bimolecular oxidative-addition reaction between W(CO)5(g) and H2S(g) producing WH(SH)(CO)5(g)
functional: ωB97X-D3(BJ)
remark: the path may end in a higher isomer of the product
Hirshfeld charge on the W in the product: 0.06 e